Computed values

DFT-r2SCAN run on Ta3YN6 (Ia-3) finished: volume = 12.4 Å³ per atom